Computed values

* Ba2 Hf1 O4 [#139]: HSE06 hybrid DFT formation energy -3.23 eV per atom
* RbPr2Te3 [P-3m1]: r2SCAN+rVV10 formation energy -1.68 eV per atom